First-principles data

Task: estimate the HSE06 result for InMgRh2 in P4/mmm, #123.
Answer: formation energy from the elements -0.7 eV per atom

Q: What does LAK give for Al2As2BiGa in I-4m2, #119?
A: The calculated Eg (direct) is 0.945 eV.

Task: estimate the PBEsol result for I3Rb2Tl in Immm, #71 (remark: doubtful).
Answer: hole conductivity effective mass (directional harmonic mean) 0.978 m_e

Q: What does r²SCAN+D3(BJ) give for SrB2HfO6 in R-3c (remark: doubtful)?
A: The hole conductivity effective mass (directional harmonic mean) is 2.328 m_e.

Q: What does PET-MAD-S 1.6 (machine-learned potential) give for SnTaZr in P4/nmm, #129?
A: The cell volume per atom is 21 Å³/atom.

Q: What does HSE06 give for As4BeCdSi2 in I-4, #82?
A: The a-axis lattice constant is 5.591 Å, the lattice parameter c is 10.93 Å, the mass per unit volume is 4.642 g/cm³, the average nearest-neighbor distance ⟨dNN⟩ is 2.356 Å, the minimum distance from Si to its nearest neighbors is 2.357 Å and the d_max from Si to its first coordination shell is 2.386 Å.

Q: What does MACE-MPA-0 (machine-learned potential) give for AlGa3Ge2O8 in P1, #1?
A: The transverse acoustic velocity vT in polycrystalline form is 2.530 km s⁻¹ and the ΘD (elastic) is 338.2 K.

Q: What does r²SCAN+D3(BJ)-ATM+SOC give for AlIn5P4Sb2 in P3m1, #156 (-0.75% [1-100] uniaxial strain)?
A: The cell volume per atom is 27 Å³/atom.